DFT results

## hexagonal strontium aluminum arsenide SrAl2As2 [P63/mmc]
PET-OMAD-S (machine-learned potential) results
Hill-averaged shear modulus GH: 39.58 GPa
aggregate Young's modulus Y (VRH): 96.23 GPa
single-crystal elastic constant C11: 110.6 GPa
single-crystal elastic constant C12: 32.03 GPa
single-crystal elastic constant C13: 29.51 GPa
single-crystal elastic constant C33: 104.9 GPa